Simulation summary

When holes in the valence band of tetragonal Ag2 O4 Si1 Zn1 (No. 82) is calculated with r2SCAN with spin–orbit coupling (remark: The undoped crystal's own electrons and holes change the coefficient by 10 μV/K or more up to 10¹⁸ per cm³ at 600 K and up to 10¹⁹ at 900 K, and the second set's often at heavier doping and lower temperature too. Those values, of which some even have their sign reversed, hang on the gap, and on giving electrons and holes the same relaxation time. r2SCAN usually makes a gap too narrow. HSE06 gives these bands a gap of 2.06 eV), the Seebeck coefficient at 900 K (doping 1e+18 per cm³) is -358 μV/K, the Seebeck coefficient at 900 K (doping 1e+19 per cm³) is 374 μV/K, the Seebeck coefficient at 900 K (doping 1e+20 per cm³) is 470 μV/K and the Seebeck coefficient at 900 K (doping 1e+21 per cm³) is 276 μV/K.